r2SCAN run on Ag3CuAl2 (P4mm, tetragonal), (110)-oriented surface, 6.4 Å slab finished: surface energy = 1.08 J/m2
PET-MAD-S 1.6 (machine-learned potential) run on BeZnGe2As4 (I-42m, tetragonal), (100)-oriented surface, 8.3 Å slab finished: surface energy = 1.08 J/m2
r2SCAN run on In2Te (Cmcm, orthorhombic), (100)-oriented surface, 4.3 Å slab finished: surface energy = 0.31 J/m2
r2SCAN run on Sc2Fe2CSn2 (C2/m, monoclinic), (010)-oriented surface, 6.7 Å slab finished: surface energy = 1.50 J/m2
LDA run on NpS (Fm-3m), (110) surface, 9.6 Å film finished: surface energy = 1.78 J/m2
PET-OMAD-S (machine-learned potential) run on TaNb4Ga3 (I4/mcm, tetragonal), (101)-oriented surface, 9.1 Å slab finished: surface energy = 2.18 J/m2
LDA run on RhAsS (Pca21, orthorhombic), (010)-oriented surface, 11.5 Å slab (remark: doubtful: it includes the strain energy of another functional's geometry) finished: surface energy = 1.71 J/m2
PET-OMat-S (machine-learned potential) run on Pb4SnSSe4 (I4/m, tetragonal), (100)-oriented surface, 9.5 Å slab finished: surface energy = 0.23 J/m2
PET-OMat-S (machine-learned potential) run on Co4InO8 (F-43m), (001) surface, 12.2 Å film finished: surface energy = 0.63 J/m2
PET-OMat-S (machine-learned potential) run on CaCuIn (P-62m), (10-10) surface, 12.7 Å film finished: surface energy = 0.78 J/m2
PET-OMat-S (machine-learned potential) run on HfFeGe (I4/mmm, tetragonal), (100)-oriented surface, 3.7 Å slab finished: surface energy = 1.89 J/m2
LDA run on VWGeSi3 (P4mm), (110) surface, 4.5 Å film (remark: doubtful: it includes the strain energy of another functional's geometry) finished: surface energy = 2.22 J/m2
LDA run on Mo4GaGeC2 (P-6m2, hexagonal), (11-20)-oriented surface, 4.6 Å slab (remark: doubtful: it includes the strain energy of another functional's geometry) finished: surface energy = 2.55 J/m2
r2SCAN+SOC run on NbTe4 (P4/mcc, tetragonal), (100)-oriented surface, 6.5 Å slab finished: surface energy = 0.12 J/m2
HSEsol run on ScPd (Cmcm, orthorhombic), (110)-oriented surface, 9.4 Å slab (remark: doubtful: it includes the strain energy of another functional's geometry) finished: surface energy = 1.61 J/m2
rMS-RPBEl run on SrPt2SnAs (P21/m, monoclinic), (010)-oriented surface, 6.7 Å slab finished: surface energy = 0.73 J/m2
HSE06 run on Sr5AgZn4 (P4/mmm, tetragonal), (101)-oriented surface, 14.9 Å slab (remark: doubtful: it includes the strain energy of another functional's geometry) finished: surface energy = 0.67 J/m2
r2SCAN run on Ti3TaRu4 (P4/mmm), (110) surface, 6.5 Å film finished: surface energy = 2.69 J/m2
HSE03 run on NbV2C2 (R-3m, rhombohedral), (11-20)-oriented surface, 10.5 Å slab (remark: doubtful: it includes the strain energy of another functional's geometry) finished: surface energy = 3.37 J/m2
rev-vdW-DF2 run on RhAsP (P21/c, monoclinic), (110)-oriented surface, 8.0 Å slab (remark: doubtful: it includes the strain energy of another functional's geometry) finished: surface energy = 1.72 J/m2
r2SCAN run on ScIrAl2 (Cmcm, orthorhombic), (001)-oriented surface, 7.0 Å slab finished: surface energy = 1.70 J/m2
r2SCAN+D3(BJ) run on CsKNaP (P-3m1), (10-10) surface, 13.5 Å film finished: surface energy = 0.54 J/m2
HSEsol run on Ta (Im-3m), (001) surface, 8.2 Å film (remark: doubtful: it includes the strain energy of another functional's geometry) finished: surface energy = 2.77 J/m2; vs observed: Ta (bcc, Im-3m): mean surface energy = 2.9 J/m² (value for 0 K)
HSE06 run on Mg5In6Ga (Immm), (001) surface, 13.5 Å film (remark: doubtful: it includes the strain energy of another functional's geometry) finished: surface energy = 0.61 J/m2